Relaxed structures from a DFT study of Ir(acac)(CO)2 adsorbed on Ir(211) precovered with 6.6 CH3 per nm²

They can include metastable forms and reference structures, such as a clean host or a free molecule. Learned potentials proposed many of the starting structures, and made any amorphous part.

A slab (C19H43Ir121O4), relaxed in rev-vdW-DF2 with the first 60 atoms held:
187
Lattice="13.643 0 0 -2.7286 13.3674 0 0 0 27.5" pbc="T T F"
Ir 6.822 0 6
Ir -0.273 1.337 6
Ir 6.276 2.674 6
Ir -0.819 4.01 6
Ir 5.73 5.347 6
Ir -1.364 6.684 6
Ir 5.184 8.02 6
Ir -1.91 9.357 6
Ir 4.639 10.694 6
Ir -2.456 12.031 6
Ir 2.183 0.446 6.788
Ir 8.732 1.782 6.788
Ir 1.637 3.119 6.788
Ir 8.186 4.456 6.788
Ir 1.091 5.792 6.788
Ir 7.64 7.129 6.788
Ir 0.546 8.466 6.788
Ir 7.094 9.803 6.788
Ir 0 11.139 6.788
Ir 6.549 12.476 6.788
Ir 11.187 0.891 7.575
Ir 4.093 2.228 7.575
Ir 10.642 3.565 7.575
Ir 3.547 4.901 7.575
Ir 10.096 6.238 7.575
Ir 3.002 7.575 7.575
Ir 9.55 8.912 7.575
Ir 2.456 10.248 7.575
Ir 9.004 11.585 7.575
Ir 1.91 12.922 7.575
Ir 0 0 8.363
Ir 6.549 1.337 8.363
Ir -0.546 2.674 8.363
Ir 6.003 4.01 8.363
Ir -1.091 5.347 8.363
Ir 5.457 6.684 8.363
Ir -1.637 8.02 8.363
Ir 4.912 9.357 8.363
Ir -2.183 10.694 8.363
Ir 4.366 12.031 8.363
Ir 9.004 0.446 9.151
Ir 1.91 1.782 9.151
Ir 8.459 3.119 9.151
Ir 1.364 4.456 9.151
Ir 7.913 5.792 9.151
Ir 0.819 7.129 9.151
Ir 7.367 8.466 9.151
Ir 0.273 9.803 9.151
Ir 6.822 11.139 9.151
Ir -0.273 12.476 9.151
Ir 4.366 0.891 9.938
Ir 10.914 2.228 9.938
Ir 3.82 3.565 9.938
Ir 10.369 4.901 9.938
Ir 3.274 6.238 9.938
Ir 9.823 7.575 9.938
Ir 2.729 8.912 9.938
Ir 9.277 10.248 9.938
Ir 2.183 11.585 9.938
Ir 8.732 12.922 9.938
Ir 13.346 1.341 10.728
Ir 6.255 2.671 10.701
Ir 12.802 4.001 10.73
Ir 5.712 5.341 10.707
Ir 12.266 6.683 10.709
Ir 5.171 8.018 10.707
Ir 11.714 9.357 10.719
Ir 4.63 10.685 10.7
Ir 11.173 12.026 10.709
Ir 4.071 13.36 10.72
Ir 2.157 0.438 11.492
Ir 8.689 1.765 11.476
Ir 1.608 3.122 11.458
Ir 8.161 4.459 11.472
Ir 1.057 5.806 11.468
Ir 7.614 7.115 11.474
Ir 0.506 8.474 11.515
Ir 7.068 9.795 11.475
Ir -0.039 11.128 11.521
Ir 6.518 12.463 11.485
Ir 11.181 0.886 12.309
Ir 4.092 2.23 12.28
Ir 10.669 3.552 12.303
Ir 3.561 4.925 12.271
Ir 10.098 6.229 12.287
Ir 3.006 7.577 12.262
Ir 9.571 8.913 12.277
Ir 2.435 10.249 12.274
Ir 8.998 11.595 12.303
Ir 1.894 12.916 12.268
Ir 5.995 3.992 13.085
Ir -1.09 5.346 13.101
Ir 5.449 6.683 13.091
Ir 11.971 7.987 13.079
Ir 4.901 9.337 13.101
Ir 11.439 10.7 13.1
Ir 4.373 11.983 13.103
Ir 10.908 13.348 13.065
Ir 6.553 1.337 13.16
Ir -0.541 2.679 13.318
Ir 1.39 4.512 13.742
Ir 8.967 0.412 13.78
Ir 1.931 1.803 13.784
Ir 8.432 3.135 13.762
Ir 7.375 8.451 13.756
Ir 7.87 5.769 13.884
Ir 0.827 7.118 13.885
Ir 0.218 9.797 13.895
Ir 6.794 11.071 13.89
Ir -0.305 12.507 13.916
Ir 3.276 6.27 14.549
Ir 2.141 11.583 14.506
Ir 8.663 12.918 14.532
Ir 4.334 0.929 14.593
Ir 10.74 2.209 14.598
Ir 3.739 3.59 14.577
Ir 10.316 4.878 14.559
Ir 9.708 7.555 14.59
Ir 2.665 8.939 14.55
Ir 9.241 10.231 14.557
C 0.125 2.305 15.305
H 1.2 1.923 15.534
Ir 3.926 13.238 15.567
H 13.176 1.492 15.74
H -1.313 8.699 15.81
C -0.625 9.55 15.818
H 0.095 3.222 15.913
H 6.276 4.921 15.87
C 7.119 5.623 15.851
C 0.392 6.644 15.907
C 6.351 10.639 15.923
H 5.27 10.49 15.989
C -0.74 12.716 15.995
H 0.503 5.57 16.12
H -0.649 6.928 16.075
H -1.191 10.441 16.076
H -1.808 12.497 16.125
H 6.788 6.612 16.19
H 6.853 9.721 16.268
H 2.197 0.354 16.384
O 8.672 0.48 16.396
C 5.179 1.045 16.386
H 7.357 2.846 16.414
C 11.204 4.978 16.442
H 12.058 4.294 16.531
H 7.915 5.26 16.506
C 4.042 6.608 16.461
H 4.659 7.514 16.502
H 0.172 9.379 16.55
C 9.885 10.512 16.512
H 6.669 11.489 16.541
C 3.185 3.574 16.603
H 1.04 7.205 16.588
C 2.682 9.451 16.566
H 10.366 11.485 16.64
H -0.13 12.011 16.574
O 8.786 13.081 16.587
C 9.097 1.631 16.72
H 11.54 5.992 16.663
C 9.51 7.523 16.672
C 10.539 1.889 16.783
H 2.445 4.352 16.838
H 4.637 5.75 16.786
H 10.573 9.724 16.822
H 2.164 10.399 16.806
H 2.793 2.592 16.902
H 3.712 9.505 16.946
H 9.251 6.521 17.023
H 8.732 8.223 17.003
H 3.172 6.722 17.128
H 10.472 7.815 17.123
H 2.144 8.653 17.101
H 8.972 10.488 17.13
C 11.386 0.789 17.233
C 8.128 2.67 17.181
H 4.101 3.759 17.184
H 10.432 4.71 17.183
C 3.938 12.29 17.155
H 10.753 2.803 17.343
H 8.615 3.614 17.442
O 5.007 1.424 17.499
H 7.607 2.269 18.068
O 3.968 11.836 18.22
C 12.137 0.922 18.522
H 12.818 1.788 18.459
H 12.72 0.016 18.727
H 11.445 1.125 19.354

A slab (C19H43Ir121O4), relaxed in rev-vdW-DF2 with the first 60 atoms held:
187
Lattice="13.643 0 0 -2.7286 13.3674 0 0 0 27.5" pbc="T T F"
Ir 6.822 0 6
Ir -0.273 1.337 6
Ir 6.276 2.674 6
Ir -0.819 4.01 6
Ir 5.73 5.347 6
Ir -1.364 6.684 6
Ir 5.184 8.02 6
Ir -1.91 9.357 6
Ir 4.639 10.694 6
Ir -2.456 12.031 6
Ir 2.183 0.446 6.788
Ir 8.732 1.782 6.788
Ir 1.637 3.119 6.788
Ir 8.186 4.456 6.788
Ir 1.091 5.792 6.788
Ir 7.64 7.129 6.788
Ir 0.546 8.466 6.788
Ir 7.094 9.803 6.788
Ir 0 11.139 6.788
Ir 6.549 12.476 6.788
Ir 11.187 0.891 7.575
Ir 4.093 2.228 7.575
Ir 10.642 3.565 7.575
Ir 3.547 4.901 7.575
Ir 10.096 6.238 7.575
Ir 3.002 7.575 7.575
Ir 9.55 8.912 7.575
Ir 2.456 10.248 7.575
Ir 9.004 11.585 7.575
Ir 1.91 12.922 7.575
Ir 0 0 8.363
Ir 6.549 1.337 8.363
Ir -0.546 2.674 8.363
Ir 6.003 4.01 8.363
Ir -1.091 5.347 8.363
Ir 5.457 6.684 8.363
Ir -1.637 8.02 8.363
Ir 4.912 9.357 8.363
Ir -2.183 10.694 8.363
Ir 4.366 12.031 8.363
Ir 9.004 0.446 9.151
Ir 1.91 1.782 9.151
Ir 8.459 3.119 9.151
Ir 1.364 4.456 9.151
Ir 7.913 5.792 9.151
Ir 0.819 7.129 9.151
Ir 7.367 8.466 9.151
Ir 0.273 9.803 9.151
Ir 6.822 11.139 9.151
Ir -0.273 12.476 9.151
Ir 4.366 0.891 9.938
Ir 10.914 2.228 9.938
Ir 3.82 3.565 9.938
Ir 10.369 4.901 9.938
Ir 3.274 6.238 9.938
Ir 9.823 7.575 9.938
Ir 2.729 8.912 9.938
Ir 9.277 10.248 9.938
Ir 2.183 11.585 9.938
Ir 8.732 12.922 9.938
Ir 13.35 1.333 10.71
Ir 6.256 2.67 10.705
Ir 12.805 4.013 10.716
Ir 5.718 5.346 10.704
Ir 12.268 6.681 10.716
Ir 5.168 8.017 10.711
Ir 11.715 9.354 10.721
Ir 4.631 10.687 10.697
Ir 11.173 12.024 10.71
Ir 4.076 13.361 10.724
Ir 2.158 0.439 11.476
Ir 8.698 1.767 11.484
Ir 1.614 3.127 11.473
Ir 8.156 4.459 11.477
Ir 1.056 5.794 11.514
Ir 7.614 7.118 11.478
Ir 0.509 8.464 11.521
Ir 7.068 9.799 11.478
Ir -0.041 11.124 11.518
Ir 6.514 12.472 11.5
Ir 11.185 0.899 12.284
Ir 4.112 2.234 12.26
Ir 10.656 3.556 12.303
Ir 3.551 4.919 12.279
Ir 10.091 6.234 12.29
Ir 3.003 7.565 12.27
Ir 9.566 8.912 12.277
Ir 2.441 10.254 12.271
Ir 8.99 11.598 12.296
Ir 1.9 12.916 12.259
Ir 13.637 0.012 13.096
Ir -0.545 2.67 13.077
Ir 5.986 3.996 13.09
Ir 12.534 5.346 13.096
Ir 5.45 6.677 13.093
Ir 11.969 7.99 13.085
Ir 4.897 9.339 13.1
Ir 11.426 10.701 13.09
Ir 4.372 11.993 13.111
Ir 6.561 1.335 13.177
Ir 1.913 1.784 13.741
Ir 9.013 0.446 13.809
Ir 8.446 3.142 13.767
Ir 7.368 8.454 13.757
Ir 1.367 4.416 13.869
Ir 7.88 5.765 13.887
Ir 0.823 7.12 13.895
Ir 0.2 9.798 13.897
Ir 6.801 11.08 13.88
Ir -0.329 12.517 13.895
Ir 2.104 11.579 14.49
Ir 8.725 12.93 14.521
Ir 4.29 0.907 14.57
Ir 10.864 2.247 14.605
Ir 3.779 3.561 14.573
Ir 10.329 4.9 14.569
Ir 3.279 6.27 14.557
Ir 9.706 7.575 14.596
Ir 2.652 8.942 14.552
Ir 9.244 10.249 14.561
Ir 3.829 13.185 15.612
H -0.342 3.81 15.8
C 0.75 3.775 15.789
C -0.717 9.681 15.798
H 6.389 4.774 15.88
C 7.253 5.45 15.879
H -1.277 8.743 15.877
H -1.413 10.505 15.924
C 6.328 10.652 15.904
C -0.858 12.778 15.943
O 8.487 0.647 16.036
H 1.061 2.74 16
C 0.496 6.816 15.968
H 5.248 10.487 15.957
H -0.353 6.14 16.074
H -1.894 12.44 16.053
H 4.895 7.642 16.248
H 1.941 0.46 16.262
H 6.98 6.416 16.318
C 4.271 6.742 16.332
H 6.834 9.741 16.261
C 4.956 0.766 16.439
H 0.287 7.769 16.45
H 8.067 4.995 16.455
C 11.049 5.107 16.519
H 1.37 6.366 16.457
C 9.769 10.629 16.544
H 6.637 11.508 16.519
O 8.379 13.156 16.491
C 11.343 1.093 16.634
H 1.178 4.425 16.559
H 4.891 5.894 16.629
C 2.641 9.405 16.582
H 0.064 9.738 16.568
H -0.187 12.186 16.579
C 8.864 1.657 16.729
C 10.243 2.044 16.711
C 3.731 3.618 16.662
H 11.836 4.379 16.747
H 11.44 6.112 16.704
C 9.4 7.639 16.666
H 10.183 11.63 16.697
H -0.161 0.996 16.841
H 2.133 10.353 16.833
H 7.019 2.698 16.909
H 8.615 8.351 16.948
H 10.48 9.88 16.9
H 3.206 2.735 17.044
H 4.763 3.608 17.049
H 3.227 4.522 17.021
H 9.117 6.649 17.03
H 3.669 9.442 16.968
H 3.488 6.909 17.089
H 10.345 7.94 17.145
H 2.09 8.593 17.082
H 8.828 10.566 17.115
H 10.194 4.942 17.195
C 3.988 12.226 17.184
H 10.465 2.937 17.292
C 12.617 1.422 17.363
H 12.765 2.499 17.495
O 4.614 0.934 17.565
C 7.85 2.37 17.553
H 8.276 3.228 18.085
O 4.082 11.76 18.241
H 7.419 1.664 18.284
H 12.558 0.946 18.358

A slab (C19H43Ir121O4), relaxed in rev-vdW-DF2 with the first 60 atoms held:
187
Lattice="13.643 0 0 -2.7286 13.3674 0 0 0 27.5" pbc="T T F"
Ir 6.822 0 6
Ir -0.273 1.337 6
Ir 6.276 2.674 6
Ir -0.819 4.01 6
Ir 5.73 5.347 6
Ir -1.364 6.684 6
Ir 5.184 8.02 6
Ir -1.91 9.357 6
Ir 4.639 10.694 6
Ir -2.456 12.031 6
Ir 2.183 0.446 6.788
Ir 8.732 1.782 6.788
Ir 1.637 3.119 6.788
Ir 8.186 4.456 6.788
Ir 1.091 5.792 6.788
Ir 7.64 7.129 6.788
Ir 0.546 8.466 6.788
Ir 7.094 9.803 6.788
Ir 0 11.139 6.788
Ir 6.549 12.476 6.788
Ir 11.187 0.891 7.575
Ir 4.093 2.228 7.575
Ir 10.642 3.565 7.575
Ir 3.547 4.901 7.575
Ir 10.096 6.238 7.575
Ir 3.002 7.575 7.575
Ir 9.55 8.912 7.575
Ir 2.456 10.248 7.575
Ir 9.004 11.585 7.575
Ir 1.91 12.922 7.575
Ir 0 0 8.363
Ir 6.549 1.337 8.363
Ir -0.546 2.674 8.363
Ir 6.003 4.01 8.363
Ir -1.091 5.347 8.363
Ir 5.457 6.684 8.363
Ir -1.637 8.02 8.363
Ir 4.912 9.357 8.363
Ir -2.183 10.694 8.363
Ir 4.366 12.031 8.363
Ir 9.004 0.446 9.151
Ir 1.91 1.782 9.151
Ir 8.459 3.119 9.151
Ir 1.364 4.456 9.151
Ir 7.913 5.792 9.151
Ir 0.819 7.129 9.151
Ir 7.367 8.466 9.151
Ir 0.273 9.803 9.151
Ir 6.822 11.139 9.151
Ir -0.273 12.476 9.151
Ir 4.366 0.891 9.938
Ir 10.914 2.228 9.938
Ir 3.82 3.565 9.938
Ir 10.369 4.901 9.938
Ir 3.274 6.238 9.938
Ir 9.823 7.575 9.938
Ir 2.729 8.912 9.938
Ir 9.277 10.248 9.938
Ir 2.183 11.585 9.938
Ir 8.732 12.922 9.938
Ir 13.351 1.336 10.714
Ir 6.255 2.67 10.715
Ir 12.81 4.006 10.71
Ir 5.714 5.343 10.717
Ir 12.27 6.68 10.716
Ir 5.16 8.015 10.718
Ir 11.71 9.346 10.722
Ir 4.624 10.693 10.713
Ir 11.158 12.024 10.717
Ir 4.076 13.36 10.708
Ir 2.147 0.434 11.457
Ir 8.701 1.771 11.478
Ir 1.611 3.128 11.482
Ir 8.153 4.45 11.479
Ir 1.067 5.781 11.491
Ir 7.608 7.112 11.488
Ir 0.516 8.461 11.486
Ir 7.068 9.792 11.468
Ir -0.034 11.117 11.481
Ir 6.526 12.481 11.479
Ir 11.178 0.899 12.302
Ir 4.108 2.24 12.259
Ir 10.646 3.575 12.267
Ir 3.551 4.895 12.29
Ir 10.101 6.246 12.269
Ir 3.014 7.59 12.284
Ir 9.564 8.896 12.284
Ir 2.45 10.252 12.295
Ir 9.013 11.596 12.281
Ir 1.91 12.922 12.258
Ir 6.54 1.331 13.1
Ir -0.538 2.668 13.091
Ir 5.989 4.013 13.11
Ir 12.543 5.347 13.097
Ir 5.435 6.681 13.117
Ir 12.001 8.009 13.122
Ir 4.917 9.353 13.11
Ir 11.435 10.684 13.11
Ir 4.375 12.023 13.097
Ir 10.906 13.366 13.122
Ir 1.903 1.76 13.774
Ir 8.409 3.101 13.755
Ir 0.831 7.128 13.786
Ir 7.364 8.461 13.785
Ir 6.817 11.135 13.778
Ir -0.338 12.462 13.76
Ir 8.958 0.42 13.911
Ir 1.333 4.434 13.921
Ir 7.88 5.782 13.902
Ir 0.232 9.784 13.908
Ir 4.249 0.815 14.526
Ir 10.847 2.226 14.515
Ir 3.762 3.487 14.543
Ir 10.281 4.825 14.537
Ir 2.123 11.589 14.504
Ir 3.183 6.224 14.592
Ir 9.787 7.528 14.556
Ir 2.69 8.928 14.555
Ir 9.151 10.212 14.595
Ir 8.69 12.921 14.554
H -0.21 3.548 15.938
C 0.662 4.213 15.926
C 7.298 5.712 15.945
C 8.377 0.32 15.954
H 6.257 6.051 16.013
C -0.332 9.723 15.954
H -1.367 10.078 16.042
H 5.071 12.767 16.114
H 7.757 1.197 16.199
H 5.699 2.727 16.295
C 4.799 3.355 16.346
C 10.609 3.766 16.322
H 7.377 4.678 16.309
H 0.392 5.201 16.328
H -0.26 8.688 16.317
C 3.728 9.331 16.325
C 1.987 13.13 16.277
C 9.716 13.252 16.344
H 12.836 0.91 16.407
H 10.774 2.606 16.392
H 11.66 6.836 16.383
C 10.723 7.41 16.422
H 4.557 8.621 16.443
H 4.131 10.352 16.363
H 2.2 11.976 16.36
H 10.552 12.545 16.443
H 1.463 3.77 16.535
H 9.261 0.309 16.607
H 7.933 6.369 16.554
H 0.327 10.367 16.554
H 5.622 0.205 16.714
H 5.085 4.365 16.662
C 3.21 6.213 16.675
C 8.884 10.139 16.669
H 11.49 4.173 16.841
H 10.941 8.427 16.77
H 9.692 3.868 16.926
H 4.215 6.515 17.014
H 8.58 9.136 16.997
H 8.122 10.865 16.983
H 1.124 13.221 16.955
H 4.09 2.924 17.07
H 2.982 5.211 17.059
H 2.472 6.927 17.069
H 10.022 6.921 17.12
H 2.988 9.191 17.134
H 9.849 10.399 17.136
H 8.979 13.077 17.147
H 1.638 1.017 17.551
C 1.567 1.156 18.646
H 0.65 1.718 18.858
H 1.509 0.156 19.098
C 2.797 1.873 19.121
O 4.06 12.32 19.12
O 3.862 1.143 19.159
C 6.41 0.039 19.252
C 2.742 3.235 19.44
H 1.767 3.718 19.4
Ir 5.78 1.754 19.483
H 4.349 6.095 19.577
C 7.516 2.338 19.675
O 8.605 2.721 19.756
O 5.068 3.629 19.821
C 3.843 4.029 19.787
H 2.626 5.812 19.98
C 3.653 5.472 20.155
H 3.902 5.607 21.219

A slab (C19H43Ir121O4), relaxed in rev-vdW-DF2 with the first 60 atoms held:
187
Lattice="13.643 0 0 -2.7286 13.3674 0 0 0 32.5" pbc="T T F"
Ir 6.822 0 6
Ir -0.273 1.337 6
Ir 6.276 2.674 6
Ir -0.819 4.01 6
Ir 5.73 5.347 6
Ir -1.364 6.684 6
Ir 5.184 8.02 6
Ir -1.91 9.357 6
Ir 4.639 10.694 6
Ir -2.456 12.031 6
Ir 2.183 0.446 6.788
Ir 8.732 1.782 6.788
Ir 1.637 3.119 6.788
Ir 8.186 4.456 6.788
Ir 1.091 5.792 6.788
Ir 7.64 7.129 6.788
Ir 0.546 8.466 6.788
Ir 7.094 9.803 6.788
Ir 0 11.139 6.788
Ir 6.549 12.476 6.788
Ir 11.187 0.891 7.575
Ir 4.093 2.228 7.575
Ir 10.642 3.565 7.575
Ir 3.547 4.901 7.575
Ir 10.096 6.238 7.575
Ir 3.002 7.575 7.575
Ir 9.55 8.912 7.575
Ir 2.456 10.248 7.575
Ir 9.004 11.585 7.575
Ir 1.91 12.922 7.575
Ir 0 0 8.363
Ir 6.549 1.337 8.363
Ir -0.546 2.674 8.363
Ir 6.003 4.01 8.363
Ir -1.091 5.347 8.363
Ir 5.457 6.684 8.363
Ir -1.637 8.02 8.363
Ir 4.912 9.357 8.363
Ir -2.183 10.694 8.363
Ir 4.366 12.031 8.363
Ir 9.004 0.446 9.151
Ir 1.91 1.782 9.151
Ir 8.459 3.119 9.151
Ir 1.364 4.456 9.151
Ir 7.913 5.792 9.151
Ir 0.819 7.129 9.151
Ir 7.367 8.466 9.151
Ir 0.273 9.803 9.151
Ir 6.822 11.139 9.151
Ir -0.273 12.476 9.151
Ir 4.366 0.891 9.938
Ir 10.914 2.228 9.938
Ir 3.82 3.565 9.938
Ir 10.369 4.901 9.938
Ir 3.274 6.238 9.938
Ir 9.823 7.575 9.938
Ir 2.729 8.912 9.938
Ir 9.277 10.248 9.938
Ir 2.183 11.585 9.938
Ir 8.732 12.922 9.938
Ir 13.351 1.336 10.713
Ir 6.254 2.67 10.715
Ir 12.81 4.006 10.709
Ir 5.714 5.342 10.717
Ir 12.27 6.68 10.716
Ir 5.159 8.015 10.719
Ir 11.71 9.346 10.722
Ir 4.623 10.693 10.713
Ir 11.159 12.024 10.717
Ir 4.076 13.36 10.708
Ir 2.148 0.435 11.457
Ir 8.701 1.771 11.478
Ir 1.613 3.128 11.481
Ir 8.152 4.45 11.479
Ir 1.067 5.781 11.491
Ir 7.608 7.112 11.488
Ir 0.517 8.461 11.486
Ir 7.068 9.792 11.468
Ir -0.034 11.117 11.481
Ir 6.526 12.48 11.479
Ir 11.179 0.899 12.301
Ir 4.108 2.239 12.263
Ir 10.647 3.576 12.266
Ir 3.551 4.894 12.294
Ir 10.101 6.246 12.269
Ir 3.015 7.588 12.285
Ir 9.564 8.896 12.284
Ir 2.45 10.254 12.298
Ir 9.013 11.596 12.281
Ir 1.91 12.923 12.261
Ir 13.636 -0.001 13.121
Ir 6.541 1.332 13.101
Ir -0.537 2.668 13.09
Ir 5.986 4.012 13.115
Ir 12.544 5.347 13.096
Ir 5.434 6.68 13.117
Ir 12 8.008 13.122
Ir 4.916 9.353 13.11
Ir 11.435 10.684 13.109
Ir 4.376 12.023 13.098
Ir 1.904 1.761 13.773
Ir 8.41 3.101 13.755
Ir 0.83 7.129 13.785
Ir 7.364 8.46 13.785
Ir 6.817 11.135 13.778
Ir -0.336 12.462 13.759
Ir 8.959 0.419 13.908
Ir 1.336 4.434 13.917
Ir 7.878 5.781 13.902
Ir 0.23 9.782 13.908
Ir 4.253 0.816 14.529
Ir 10.848 2.226 14.514
Ir 10.28 4.825 14.535
Ir 2.118 11.59 14.504
Ir 3.763 3.485 14.557
Ir 3.181 6.225 14.596
Ir 9.783 7.527 14.556
Ir 2.689 8.928 14.557
Ir 9.15 10.212 14.596
Ir 8.693 12.921 14.553
C 8.373 0.314 15.949
H -0.231 3.566 15.92
C 0.652 4.216 15.917
C 7.277 5.695 15.937
H 6.235 6.033 16.003
C -0.335 9.708 15.953
H -1.368 10.069 16.042
H 5.028 12.784 16.094
H 7.789 1.212 16.203
C 10.609 3.768 16.321
H 7.349 4.659 16.295
H 0.396 5.205 16.323
H -0.269 8.671 16.311
C 3.716 9.343 16.331
C 1.944 13.144 16.308
C 9.731 13.246 16.338
H 12.862 0.899 16.403
H 10.78 2.609 16.39
H 5.604 2.703 16.399
C 4.711 3.344 16.416
H 11.633 6.823 16.402
C 10.704 7.409 16.429
H 4.114 10.366 16.364
H 2.121 11.99 16.383
H 10.56 12.531 16.434
H 1.44 3.754 16.528
H 4.55 8.638 16.455
H 9.256 0.257 16.6
H 7.907 6.345 16.558
H 0.327 10.343 16.559
H 5.006 4.353 16.726
C 3.177 6.239 16.68
C 8.871 10.136 16.668
H 5.573 0.196 16.779
H 11.486 4.178 16.841
H 10.933 8.425 16.772
H 9.688 3.87 16.918
H 1.051 13.254 16.944
H 4.18 6.538 17.028
H 8.557 9.135 16.993
H 8.112 10.867 16.979
H 3.976 2.931 17.128
H 2.939 5.243 17.072
H 9.989 6.935 17.123
H 2.437 6.958 17.057
H 2.974 9.2 17.137
H 9.835 10.389 17.14
H 8.994 13.076 17.142
O 5.955 5.882 19.26
C 5.543 6.714 19.949
O 2.189 7.779 19.853
C 3.246 7.868 20.313
Ir 4.921 8.049 21.056
O 6.771 8.272 21.871
H 9.197 9.277 22.237
O 4.252 9.525 22.286
C 7.138 9.114 22.774
C 8.596 9.044 23.128
C 4.934 10.204 23.142
H 3.731 11.968 23.162
H 8.851 8.017 23.428
C 6.299 10.043 23.403
H 8.861 9.738 23.934
C 4.136 11.241 23.881
H 6.746 10.693 24.153
H 3.276 10.761 24.37
H 4.735 11.77 24.63
